DFT results

According to ωB97M-V//ωB97X-D3(BJ), the gas-phase reaction e + HSCH₂CH₂SH → CH₂CH₂SH⁺ + SH⁻ + e (ion-pair formation, rearranged cation) (parent molecule: 1,2-ethanedithiol) (remark: not checked against measurements) has a thermodynamic threshold energy at 0 K of 7.52 eV.

According to r2SCAN-D4//ωB97X-D3(BJ), the gas-phase ion-pair dissociation e⁻ + YOF → YF⁺ + O⁻ + e⁻ (remark: not checked against measurements) has a thermodynamic threshold energy at 0 K of 11.41 eV.